Computed values

[r²SCAN] trigonal zinc(II) sulfide (space group P3m1, No. 156): number of 3d electrons per zinc atom in filled states = 10, centre of gravity of the occupied Zn 3d states with respect to the top of the valence band = -6.13 eV, number of 3p electrons per sulfur atom in filled states = 5.2, centre of gravity of the occupied S 3p states with respect to the top of the valence band = -2.63 eV
[r2SCAN+U] orthorhombic calcium magnesium cobalt oxide (CaMg₁₄CoO₁₆) (space group Pmmm, No. 47): number of 3d electrons per cobalt atom in filled states = 7.2, centre of gravity of the occupied Co 3d states with respect to the top of the valence band = -2.40 eV, number of 2p electrons per oxygen atom in filled states = 5.5, centre of gravity of the occupied O 2p states with respect to the top of the valence band = -2.88 eV
[r²SCAN] FeRh4Zn2In (space group P4/mmm): number of 5s electrons per indium atom in filled states = 1.2, In 5s-band center vs. E_F (occupied states) = -6.55 eV, number of 5p electrons per indium atom in filled states = 2.4, In 5p-band center vs. E_F (occupied states) = -3.76 eV
[r²SCAN] orthorhombic CaZn intermetallic (space group Pnma, No. 62): number of 3d electrons per zinc atom in filled states = 10, Zn 3d-band center vs. E_F (occupied states) = -7.35 eV
[r²SCAN] Ba2Fe2Si2C (space group C2/m): number of 5p electrons per barium atom in filled states = 6.0, Ba 5p-band center vs. E_F (occupied states) = -13.38 eV, number of 3d electrons per iron atom in filled states = 6.8, Fe 3d-band center vs. E_F (occupied states) = -2.33 eV, number of 3p electrons per silicon atom in filled states = 3.4, Si 3p-band center vs. E_F (occupied states) = -2.28 eV
[r²SCAN] cubic La₆FeSn₂ intermetallic (space group Fm3̄m, No. 225): number of 5d electrons per lanthanum atom in filled states = 2.2, La 5d-band center vs. E_F (occupied states) = -1.60 eV, number of 4f electrons per lanthanum atom in filled states = 0.2, La 4f-band center vs. E_F (occupied states) = -1.34 eV, number of 3d electrons per iron atom in filled states = 6.9, Fe 3d-band center vs. E_F (occupied states) = -1.99 eV
[r²SCAN] orthorhombic Zr₃Pd₂Zn₉ intermetallic (space group Immm, No. 71): number of 4d electrons per zirconium atom in filled states = 3.6, Zr 4d-band center vs. E_F (occupied states) = -1.83 eV, number of 4d electrons per palladium atom in filled states = 9.4, Pd 4d-band center vs. E_F (occupied states) = -3.46 eV, number of 3d electrons per zinc atom in filled states = 9.9, Zn 3d-band center vs. E_F (occupied states) = -7.44 eV
[r2SCAN+U] monoclinic VO₂Te (space group C2/m, No. 12): number of 5p electrons per tellurium atom in filled states = 3.1, Te 5p-band center vs. E_F (occupied states) = -4.35 eV
[r2SCAN+U+rVV10] monoclinic calcium manganese bromide (CaMnBr₄) (space group C2/m, No. 12): number of 3d electrons per manganese atom in filled states = 5.2, centre of gravity of the occupied Mn 3d states with respect to the top of the valence band = -3.10 eV, number of 4p electrons per bromine atom in filled states = 5.6, centre of gravity of the occupied Br 4p states with respect to the top of the valence band = -1.79 eV
[r²SCAN] Li6GeO4Br2 (space group F-43m): number of 4s electrons per germanium atom in filled states = 0.5, centre of gravity of the occupied Ge 4s states with respect to the top of the valence band = -5.92 eV, number of 4p electrons per germanium atom in filled states = 1.0, centre of gravity of the occupied Ge 4p states with respect to the top of the valence band = -3.16 eV, number of 2p electrons per oxygen atom in filled states = 5.3, centre of gravity of the occupied O 2p states with respect to the top of the valence band = -1.42 eV
[r2SCAN+U] rhombohedral Fe₄CuLa₃Sr₂O₁₅ (space group R3̄m, No. 166): number of 3d electrons per iron atom in filled states = 5.6, Fe 3d-band center vs. E_F (occupied states) = -6.36 eV, number of 2p electrons per oxygen atom in filled states = 5.0, O 2p-band center vs. E_F (occupied states) = -3.20 eV
[r2SCAN+rVV10] C29H33BNO2P (space group P1): number of 3p electrons per phosphorus atom in filled states = 2.3, centre of gravity of the occupied P 3p states with respect to the top of the valence band = -4.91 eV, number of 2p electrons per oxygen atom in filled states = 4.4, centre of gravity of the occupied O 2p states with respect to the top of the valence band = -4.25 eV, number of 2p electrons per nitrogen atom in filled states = 3.6, centre of gravity of the occupied N 2p states with respect to the top of the valence band = -3.90 eV